Calculated properties

| compound | symmetry | case | theory | remark | result |
|---|---|---|---|---|---|
| AuCuSn₂ | P3̄m1 | +1.5% uniaxial deformation along [11̄00], cell otherwise fixed | PET-OMAD-S (machine-learned potential) | - | strain energy 1.536 meV/atom; uniaxial stress σ (positive in tension) 1.600 GPa |
| W₃MoO₁₂ | Amm2 | -3% uniaxial deformation along [100], cell otherwise fixed | PET-MAD-S 1.6 (machine-learned potential) | - | strain energy 11.91 meV/atom; uniaxial stress σ (positive in tension) -9.327 GPa |
| Mo₂SSe₃ | - | 2D slab, in-plane uniaxial ε = +1%, ⊥ shortest lattice translation | PBE+rVV10L | - | strain energy 1.018 meV/atom; σ2D (uniaxial, tensile positive) 1.090 N/m |
| CdZnTe2 | P3m1 | -3% biaxial strain in the (0001) plane | bond-order (force field) | - | strain energy 11.68 meV/atom; mean in-plane stress (negative in compression) -2.231 GPa |
| orthorhombic LaTaO₄ | - | shear strain of +4.5% between the [100] and [010] directions | r2SCAN | - | strain energy 5.000 meV/atom; σ_shear 2.607 GPa |
| Cs₃RbPt₂Cl₁₂ | P4̄m2 | shear strain of +4.5% between the [001] and [100] directions | PET-MAD-S 1.6 (machine-learned potential) | - | strain energy 1.702 meV/atom; σ_shear 0.392 GPa |
| SiGe | P-6m2 | -0.8% uniaxial strain along [11-20] | Tersoff (force field) | - | strain energy 0.605 meV/atom; uniaxial stress σ (positive in tension) -1.134 GPa |
| TiW | Pm-3m | +2.4% uniaxial strain along [111] | SevenNet-0 (machine-learned potential) | - | strain energy 3.286 meV/atom; uniaxial stress σ (positive in tension) 2.593 GPa |
| KCdSb | P4/nmm | +1.5% axial strain in the [110] direction | SevenNet-0+D3(BJ) (machine-learned potential) | - | strain energy 0.399 meV/atom; uniaxial stress σ (positive in tension) 0.271 GPa |
| Co₃NiSi₄ | R3 | +3% axial strain in the [11̄00] direction | SevenNet-0 (machine-learned potential) | - | strain energy 5.942 meV/atom; uniaxial stress σ (positive in tension) 5.675 GPa |
| Mg2SnSiO6 | R3 | +1.2% uniaxial strain along [0001] | PBE | - | strain energy 1.034 meV/atom; uniaxial stress σ (positive in tension) 2.771 GPa |
| ZnV2O6 | C2 | +0.75% biaxial strain in the (001) plane | PBEsol | - | strain energy 0.390 meV/atom; mean in-plane stress (negative in compression) 0.601 GPa |
| In₃GaSe₂S₂ | P3m1 | (0001) plane strained biaxially by -3% | r²SCAN+rVV10 | - | strain energy 16.73 meV/atom; mean in-plane stress (negative in compression) -3.457 GPa |
| VNbO₄ | Pc | (001) plane strained biaxially by +1.6% | CHGNet 0.3.0 (machine-learned potential) | - | strain energy 2.979 meV/atom; mean in-plane stress (negative in compression) 1.926 GPa |
| Cu₆FeGeS₈ | F4̄3m | -2.4% biaxial strain parallel to (001), zero out-of-plane strain | PBEsol | doubtful | strain energy 13.14 meV/atom |
| polar orthorhombic ZrO₂ | - | +3% uniaxial deformation along [010], cell otherwise fixed | PBE | - | strain energy 11.31 meV/atom; uniaxial stress σ (positive in tension) 10.60 GPa |
| SnGe5Si2 | R3m | +0.75% biaxial strain in the (0001) plane | PET-OMAD-S (machine-learned potential) | - | strain energy 1.111 meV/atom; mean in-plane stress (negative in compression) 1.003 GPa |
| Al₂PAs | Cm | +1.6% biaxial strain parallel to (001), zero out-of-plane strain | PET-OMat-S (machine-learned potential) | - | strain energy 6.391 meV/atom; mean in-plane stress (negative in compression) 2.780 GPa |
| GeSi₂ | P3̄m1 | +1.2% axial strain in the [11̄00] direction | Tersoff (force field) | - | strain energy 1.338 meV/atom; uniaxial stress σ (positive in tension) 1.718 GPa |
| MnCoPtNi | Pmmm | +4.5% biaxial strain parallel to (001), zero out-of-plane strain | LDA | doubtful | strain energy 72.83 meV/atom; mean in-plane stress (negative in compression) 19.97 GPa |
| Sn4Ge3Si5 | Cm | +3% biaxial strain in the (100) plane | SevenNet-l3i5 (machine-learned potential) | - | strain energy 12.22 meV/atom; mean in-plane stress (negative in compression) 2.333 GPa |
| GaAlN₂ | P3m1 | (0001) plane strained biaxially by +1% | CHGNet 0.3.0 (machine-learned potential) | - | strain energy 2.046 meV/atom; mean in-plane stress (negative in compression) 2.866 GPa |
| WS₂ | - | 2D slab, in-plane εxx = εyy = +1.2% | Stillinger-Weber (force field) | - | strain energy 3.710 meV/atom; average in-plane stress (tensile positive) 1.742 N/m |
| orthorhombic BaTiO₃ | - | -0.8% axial strain in the [100] direction | PBE | - | strain energy 0.437 meV/atom; uniaxial stress σ (positive in tension) -1.323 GPa |
| La7Ni3 | P63mc | -1% biaxial strain in the (10-10) plane | MACE-MPA-0 (machine-learned potential) | - | strain energy 0.917 meV/atom; mean in-plane stress (negative in compression) -0.519 GPa |
| BiSb3Se2Te4 | Cm | +1.6% biaxial strain in the (001) plane, other dimensions held | PBEsol | - | strain energy 3.338 meV/atom; mean in-plane stress (negative in compression) 1.050 GPa |
| yellow InI₃ | - | +3% biaxial strain parallel to (001), zero out-of-plane strain | rev-vdW-DF2 | - | strain energy 3.963 meV/atom; mean in-plane stress (negative in compression) 0.447 GPa |
| wurtzite MgO | P6₃mc | -2.4% uniaxial deformation along [11̄00], cell otherwise fixed | PBE+D3(BJ) | - | strain energy 4.189 meV/atom; uniaxial stress σ (positive in tension) -4.576 GPa |
| Ir4CoCu4Al7 | Cmm2 | -1.5% biaxial strain in the (100) plane | MACE-MPA-0 (machine-learned potential) | - | strain energy 6.504 meV/atom; mean in-plane stress (negative in compression) -5.241 GPa |
| Ni2GeSi | P21/m | -1.2% uniaxial strain along [100] | CHGNet 0.3.0 (machine-learned potential) | - | strain energy 0.393 meV/atom; uniaxial stress σ (positive in tension) -0.744 GPa |
| In₂GeHfO₇ | Cm | (001) plane strained biaxially by -3% | MACE-MPA-0 (machine-learned potential) | - | strain energy 17.16 meV/atom; mean in-plane stress (negative in compression) -6.311 GPa |
| alpha-Li₃N | - | -1% axial strain in the [0001] direction | PBEsol | - | strain energy 0.681 meV/atom; uniaxial stress σ (positive in tension) -1.538 GPa |